MACE-MPA-0+D3(BJ) (machine-learned potential) gives Th2Se3S3 in Pm (remark: doubtful) an E_mix (ref. ThSe3 and ThS3, both P21/m) of 26.41 meV/atom.